DFT results

GGA-PBE gives a neutral P-on-Sb antisite defect in In<sub>2</sub>PSb (R3m) (relative to the pure elements, supercell of 28 atoms) (remark: doubtful: it includes the strain energy of another functional's geometry) a formation energy E<sub>f</sub> of -0.7 eV.
MACE-MPA-0 (machine-learned potential) predicts that the neutral O vacancy (next to 3 In and 1 Zn) in InGaZnO<sub>4</sub> (R3m) (relative to the pure elements, supercell of 28 atoms) has a formation energy E<sub>f</sub> of 4.6 eV.
GGA-PBEsol predicts that a neutral Cu-on-Al antisite in CuAlTe2 (R-3m) (28-atom cell, from the pure elements) has a formation energy E<sub>f</sub> of 0.9 eV.
GGA-PBEsol gives a neutral Si-on-Ge antisite in GeSiN2O (Cm) (30-atom cell, from the pure elements) a formation energy E<sub>f</sub> of -2.6 eV.